Simulation summary

r2SCAN run on Ru-site Au in amorphous Ru50Ti50, mean over sites (remark: not checked against measurements; a learned potential made the glass) finished: E_f of the substitutional defect relative to bulk Au and bulk Ru = 0.22 eV
rev-vdW-DF2 run on TiN(100) with one N at 4.3 Å depth replaced by Co (remark: this method missed its lab check on pure metals; a lower state may have been missed; a lower magnetic state may have been missed) finished: substitution energy (Co taken from ferromagnetic solid Co, N returned to gaseous NH3 minus 3/2 H2) = 4.92 eV
RPBE on r2SCAN geometries run on Ni-site Ge in amorphous Ni55W45, mean over sites (remark: not checked against measurements; a learned potential made the glass) finished: E_f of the substitutional defect relative to bulk Ge and bulk Ni = -0.21 eV
RPBE on rescaled rev-vdW-DF2 geometries run on Si-terminated PtSi(011) surface with one Si atom at 5.1 Å depth replaced by Nb, axes b < a < c (remark: the same calculation in rev-vdW-DF2 missed its lab check on pure metals) finished: Nb_Si defect formation energy with chemical potentials from solid Nb and solid Si = 1.79 eV
r2SCAN run on Zr-site Nb in amorphous Ru50Zr50, mean over sites (remark: not checked against measurements; a learned potential made the glass; only 1 site gave a value) finished: E_f of the substitutional defect relative to bulk Nb and bulk Zr = 0.67 eV
RPBE on rescaled rev-vdW-DF2 geometries run on substitutional Zr at a site 4.6 Å below the Pt(111) surface (remark: the same calculation in rev-vdW-DF2 missed its lab check on pure metals) finished: Zr_Pt defect formation energy with chemical potentials from solid Zr and solid Pt = -4.28 eV
rev-vdW-DF2 run on Sb in place of one Ni atom 2.0 Å below the ferromagnetic Ni(111) surface (remark: this method missed its lab check on pure metals) finished: Sb-for-Ni substitutional energy with μ(Sb) = E(SbH3, gas) − (3/2)E(H2, gas) and μ(Ni) = E(FM bulk Ni) per atom = -1.43 eV, seg. energy (ref. like site at depth 4.0 Å, negative favors this site) = 0.00 eV
r2SCAN run on Ru-site Ga in amorphous Ru50Zr50, mean over sites (remark: not checked against measurements; a learned potential made the glass) finished: E_f of the substitutional defect relative to bulk Ga and bulk Ru = -0.63 eV
RPBE on rescaled rev-vdW-DF2 geometries run on Zn in place of one Cu atom in the top plane of the Cu(100) surface (remark: the same calculation in rev-vdW-DF2 missed its lab check on pure metals) finished: Zn_Cu defect formation energy with chemical potentials from solid Zn and solid Cu = -0.43 eV, seg. energy (ref. like site at depth 5.4 Å, negative favors this site) = -0.21 eV
RPBE on r2SCAN geometries run on Mo-site Hf in amorphous MoN, mean over sites (remark: not checked against measurements; a learned potential made the glass) finished: E_f of the substitutional defect relative to bulk Hf and bulk Mo = -1.76 eV
rev-vdW-DF2 run on Zr in place of one Ir atom 0.6 Å below the Si-terminated IrSi(011) surface, axes b < a < c, Zr relaxes off the site (remark: this method missed its lab check on pure metals) finished: Zr_Ir defect formation energy with chemical potentials from solid Zr and solid Ir = -0.12 eV
RPBE on rescaled rev-vdW-DF2 geometries run on Ru(10-10) with one top-layer Ru atom replaced by Zr (remark: the same calculation in rev-vdW-DF2 missed its lab check on pure metals) finished: Zr_Ru defect formation energy with chemical potentials from solid Zr and solid Ru = -1.67 eV, seg. energy (ref. like site at depth 4.6 Å, negative favors this site) = -1.28 eV
BEEF-vdW on rescaled rev-vdW-DF2 geometries run on Sb_Ti in TiSi(210) (Si/Ti-terminated, site depth 5.1 Å), axes b < c < a (remark: the same calculation in rev-vdW-DF2 missed its lab check on pure metals) finished: E_subst for Sb replacing Ti, with μ(Sb) = E(SbH3, gas) − (3/2)E(H2, gas) and μ(Ti) = E(solid Ti) per atom = 3.67 eV
r2SCAN run on La on W's site in amorphous W4N, mean over sites (remark: not checked against measurements; a learned potential made the glass) finished: E_f of the substitutional defect relative to bulk La and bulk W = 2.84 eV
RPBE on rescaled rev-vdW-DF2 geometries run on Rh_Ru in RuAl(110) (Al/Ru-terminated, site depth 4.2 Å) (remark: the same calculation in rev-vdW-DF2 missed its lab check on pure metals) finished: Rh_Ru defect formation energy with chemical potentials from solid Rh and solid Ru = -0.97 eV
BEEF-vdW on rescaled rev-vdW-DF2 geometries run on Zn substituting for one Ti atom 4.2 Å beneath the Si-terminated (021) surface of C49-TiSi2, axes a < c < b (remark: the same calculation in rev-vdW-DF2 missed its lab check on pure metals; the real surface would probably be partly covered by its own adatoms) finished: Zn_Ti defect formation energy with chemical potentials from solid Zn and solid Ti = 4.04 eV